At the GGA-PBEsol level, Ru incorporated on the Al sublattice (Ru(Al)) in aluminium nitride (F-43m) (Ru doping level: 12.5%) shows a computed widest gap in the density of states around EF of 1.821 eV and a computed HOMO-LUMO energy gap ΔEHL of 0.000 eV. In the lab, undoped AlN (zincblende, F-43m) shows a band gap of 5.34 eV. At the HSE06 hybrid DFT level, a Ba3In4Ge2(010) slab (C2/m) (4.8 Å thick) (remark: doubtful: it includes the strain energy of another functional's geometry) shows a γ_surf of 0.63 J m-2. According to HSE06 hybrid DFT, rock-salt radium oxide has a computed Eg (direct) of 3.125 eV. At the GGA-PBEsol level, a neutral Mg vacancy (next to 10 Mg and 2 Y) in Mg14YSn (P-6m2) (32-atom cell) shows a DOS within ~0.4 eV of EF of 0.540 states/eV per atom. According to r2SCAN meta-GGA, Nb incorporated on the Ta sublattice (Nb(Ta)) (site 1 of 3) in TiTaC2 (P4mm) (1/12 substitution) has a length of lattice vector a of 3.117 Å, a length of lattice vector c of 13.18 Å, an average bond length at the dopant site (6 nearest neighbors) of 2.223 Å and a per-atom volume change ΔV/V0 of 0.059 %. At the GGA-PBEsol level, Os incorporated on the Fe sublattice (Os(Fe)) (site 2 of 3) in Fe6GaSi (P4/mmm) (Os doping level: 8.33%) shows a DOS within ~0.4 eV of EF of 1.046 states/eV per atom, a DOS spin polarization near EF of 12.59 %, a total spin moment per cell of 18.33 μ_B and a max. atomic spin moment ms of 2.576 μ_B. According to HISS+SOC, an IrPtSi(110) slab (F-43m) (6.0 Å thick) (remark: doubtful: it includes the strain energy of another functional's geometry) has a γ_surf of 2.40 J m-2. At the r2SCAN+rVV10 level, Na incorporated on the Sr sublattice (Na(Sr)) in layered perovskite SRO214 (1/10 substitution) shows a DOS within ~0.4 eV of EF of 0.461 states/eV per atom. At the PBE0-1/3 level, Hf4Te3SeH4I4 (R3m) shows a computed band-gap energy of 3.16 eV. According to PBEsol+DMFT, Ti3CrRu4 (P4/mmm) has a largest lasting magnetic moment of any d shell in the paramagnetic regime of 1.981 μ_B and a largest instantaneous d-electron local moment of 2.741 μ_B. At the r2SCAN meta-GGA level, a neutral Rh-on-Ga antisite (5-fold site) in Ca2Rh4InGa3 (P-4m2) (30-atom cell, from the pure elements) (remark: doubtful) shows a ΔEf of 2.49 eV. At the r2SCAN+D3(BJ) level, Si incorporated on the C sublattice (Si(C)) in Ta2CSeTe (P3m1) (1/7 substitution) shows a substitution energy of 1.93 eV. According to DFT-LDA, a 2D sheet of HfZr2S3Se3 (R3) (2-layer slab) (remark: doubtful) has an ionisation energy of 6.10 eV. At the SOGGA level, Sr3AuSn3 (P-1) shows a DOS within ~0.4 eV of EF of 0.344 states/eV per atom. According to r2SCAN meta-GGA, the neutral Cu vacancy (V(Cu)) (next to 10 Cu) in CaCu11Si (P-1) (26-atom simulation cell) has an average outward movement of the atoms coordinating the defect site of -0.038 Å and a largest host-atom relaxation distance of 0.100 Å. According to HSE06 hybrid DFT, Mg6Sn2O (P-3m1) has a computed band-gap energy of 0.00 eV. According to SCAN+rVV10, Y incorporated on the La sublattice (Y(La)) in LaPt2Ag3 (P6/mmm) (1/6 substitution) has a substitution energy of 0.32 eV. According to HISS, a ZrRu2Si2(100) slab (I4/mmm) (6.1 Å thick) (remark: doubtful: it includes the strain energy of another functional's geometry) has a γ_surf of 2.84 J m-2. At the GGA-PBEsol level, Pb3CdSeTe3 (Amm2) shows a cell volume per atom of 30.7 Å^3/atom. According to r2SCAN meta-GGA, a Ca3SiO4Br2(010) slab (P-1) (14.6 Å thick) has a conduction band minimum below the vacuum level of 1.49 eV. According to GGA-PBEsol, a Mg3IrGa3Ge2(10-10) slab (P-62m) (17.7 Å thick) has a γ_surf of 0.88 J m-2. According to rMS-RPBEl, a LuVO3(001) slab (Pnma) (10.3 Å thick) has a WF of 3.19 eV. According to SevenNet-0 (machine-learned potential), a L10 AuCu(101) slab (6.6 Å thick) has a γ_surf of 0.95 J m-2. According to r2SCAN+D3(BJ), a sheet of MgV2O2F8 (C2/m) (3 layers) has an average nearest-neighbor distance ⟨dNN⟩ of 1.753 Å, a vertical distance between the top and bottom atoms of 19.49 Å and an average interlayer spacing of 6.721 Å. At the GGA-PBEsol level, a Mn4Co3Ni(100) slab (I4/mmm) (10.0 Å thick) shows a DOS within ~0.2 eV of EF of 1.164 states/eV per atom, a DOS spin polarization near EF of 36.70 % and a max. atomic spin moment ms of 3.363 μ_B. At the HSE06 hybrid DFT level, the (11-20) surface of Ta2NbCN2 (P3m1) (4.4 Å film) shows a computed band-gap energy of 0.00 eV. According to BEEF-vdW, ScHfCoCu (F-43m) has a computed band-gap energy of 0.00 eV. According to GGA-PBEsol, a LaNiGe2(001) slab (Pnma) (15.7 Å thick) has a WF of 3.83 eV. At the r2SCAN meta-GGA level, Ir8Mg5CdSi2 (Amm2) shows a cell volume per atom of 14.3 Å^3/atom. At the GGA-PBEsol level, Co5Pd (P4/mmm) (remark: without LO-TO splitting) shows an ω_max(Γ) of 263 cm^-1. At the GGA-PBEsol level, CaLaPd2As2 (P-3m1) shows a heat of formation of -1.13 eV/atom. According to PBEsol+DMFT, TiW2NbO8 (Cmm2) has a largest lasting magnetic moment of any d shell in the paramagnetic regime of 0.083 μ_B, a largest instantaneous d-electron local moment of 1.416 μ_B and a QP mass enhancement of 1.034.